Ca3Al2N4 (P212121) by r2SCAN -> Al–N nearest-neighbor distance 1.83 Å, Ca–N nearest-neighbor distance 2.31 Å
Cs4Ag2AsP (Amm2) by r2SCAN+rVV10 -> Ag–P nearest-neighbor distance 2.44 Å, Ag–As nearest-neighbor distance 2.54 Å, Cs–P nearest-neighbor distance 3.69 Å, Cs–As nearest-neighbor distance 3.70 Å
MgTiI4 (P2/m) by r2SCAN+U+rVV10 -> Mg–I nearest-neighbor distance 2.92 Å, Ti–I nearest-neighbor distance 2.93 Å
Sr2Pd2Al (C2/c) by r2SCAN -> Pd–Al nearest-neighbor distance 2.55 Å, Sr–Pd nearest-neighbor distance 3.19 Å
NaV2Se3S (Pm) by r2SCAN -> V–S nearest-neighbor distance 2.33 Å, V–Se nearest-neighbor distance 2.50 Å, Na–Se nearest-neighbor distance 2.91 Å
LaRh2SbAs (P4/nmm) by r2SCAN -> Rh–As nearest-neighbor distance 2.46 Å, Rh–Sb nearest-neighbor distance 2.63 Å, La–As nearest-neighbor distance 3.25 Å
Mg4PdPt (C2/m) by r2SCAN -> Mg–Pt nearest-neighbor distance 2.71 Å, Mg–Pd nearest-neighbor distance 2.73 Å
Co5CuGe3 (P63/mcm) by r2SCAN -> Co–Ge nearest-neighbor distance 2.32 Å, shortest Co–Co distance 2.46 Å, shortest Cu–Cu distance 2.46 Å
Ti4Ru5Zn (P4/mmm) by r2SCAN -> Ti–Ru nearest-neighbor distance 2.57 Å, Ru–Zn nearest-neighbor distance 2.65 Å
Ag2NiGaF8 (P2/m) by r2SCAN+U -> Ga–F nearest-neighbor distance 1.88 Å, Ni–F nearest-neighbor distance 1.97 Å, Ag–F nearest-neighbor distance 2.21 Å
Sc2Ir6B (Fm-3m) by r2SCAN -> Ir–B nearest-neighbor distance 2.07 Å, Sc–Ir nearest-neighbor distance 2.83 Å
Na2CdPuSe4 (P2/m) by r2SCAN+rVV10 -> Pu–Se nearest-neighbor distance 2.81 Å, Cd–Se nearest-neighbor distance 2.84 Å, Na–Se nearest-neighbor distance 2.93 Å
Al9Si2O16(BO3) (Cm) by r2SCAN -> B–O nearest-neighbor distance 1.36 Å, Si–O nearest-neighbor distance 1.58 Å, Al–O nearest-neighbor distance 1.72 Å
CsRbHfCl6 (P-31c) by r2SCAN+rVV10 -> Hf–Cl nearest-neighbor distance 2.46 Å, Rb–Cl nearest-neighbor distance 3.30 Å, Cs–Cl nearest-neighbor distance 3.40 Å
AgZn4Ga5 (C2/m) by r2SCAN -> shortest Zn–Zn distance 2.64 Å, shortest Ga–Ga distance 2.66 Å, Zn–Ga nearest-neighbor distance 2.66 Å, Ag–Zn nearest-neighbor distance 2.67 Å
MnNi9Al2 (P4/mmm) by r2SCAN -> Ni–Al nearest-neighbor distance 2.49 Å, shortest Ni–Ni distance 2.49 Å, Mn–Ni nearest-neighbor distance 2.50 Å
PtB (P-3m1) by r2SCAN -> shortest B–B distance 2.04 Å, Pt–B nearest-neighbor distance 2.12 Å
BaRhIn (Pnma) by r2SCAN -> Rh–In nearest-neighbor distance 2.79 Å, Ba–Rh nearest-neighbor distance 3.17 Å
YScTe2 (P-3m1) by r2SCAN+rVV10 -> Sc–Te nearest-neighbor distance 2.95 Å, Y–Te nearest-neighbor distance 3.08 Å
Ba2Sr2Pd (P4/mmm) by r2SCAN -> Sr–Pd nearest-neighbor distance 3.10 Å, Ba–Pd nearest-neighbor distance 3.18 Å, Ba–Sr nearest-neighbor distance 4.44 Å
SrNiGeN (P4/nmm) by r2SCAN -> Ge–N nearest-neighbor distance 1.81 Å, Ni–Ge nearest-neighbor distance 2.37 Å, Sr–N nearest-neighbor distance 2.58 Å
NiP2TeO9 (Pnma) by r2SCAN+U -> P–O nearest-neighbor distance 1.49 Å, Te–O nearest-neighbor distance 1.82 Å, Ni–O nearest-neighbor distance 1.99 Å
Ta2Ga3 (C2/m) by r2SCAN -> Ta–Ga nearest-neighbor distance 2.66 Å, shortest Ga–Ga distance 2.80 Å
AuSn2Sb (R3m) by r2SCAN+rVV10 -> Au–Sn nearest-neighbor distance 2.81 Å, Sn–Sb nearest-neighbor distance 3.04 Å
Na2Pt3Ga (R-3m) by r2SCAN -> Pt–Ga nearest-neighbor distance 2.56 Å, shortest Na–Na distance 2.93 Å
In5Sn (C2/m) by r2SCAN -> shortest In–In distance 3.06 Å, In–Sn nearest-neighbor distance 3.06 Å
Hf2SnF11 (Ibam) by r2SCAN -> Hf–F nearest-neighbor distance 2.03 Å, Sn–F nearest-neighbor distance 2.26 Å
ZnGa2Te4 (I-42m) by r2SCAN+rVV10 -> Ga–Te nearest-neighbor distance 2.64 Å, Zn–Te nearest-neighbor distance 2.64 Å
LaFe (Fmmm) by r2SCAN+rVV10 -> shortest Fe–Fe distance 2.33 Å, La–Fe nearest-neighbor distance 2.97 Å
CsTl2BiI6 (R3) by r2SCAN+rVV10 -> Bi–I nearest-neighbor distance 3.09 Å, Tl–I nearest-neighbor distance 3.40 Å, Cs–I nearest-neighbor distance 3.75 Å
TiCoIr2 (P4/mmm) by r2SCAN -> Co–Ir nearest-neighbor distance 2.65 Å, Ti–Ir nearest-neighbor distance 2.65 Å
IrSi3P3 (P1) by r2SCAN -> shortest P–P distance 2.21 Å, Si–P nearest-neighbor distance 2.26 Å, Ir–Si nearest-neighbor distance 2.37 Å